DFT results

[DFT (r2SCAN)] Ru5Si3 [Pbam], isolated Re solute atom: enthalpy of solution of Re = -0.66 eV, ΔH_sol(Re) at saturation = -0.29 eV, misfit volume of Re = 4.1 Å3
[DFT (r2SCAN)] Nb5N6 [P63/mcm], isolated Re solute atom: enthalpy of solution of Re = 1.01 eV, ΔH_sol(Re) at saturation = 1.01 eV, misfit volume of Re = -0.7 Å3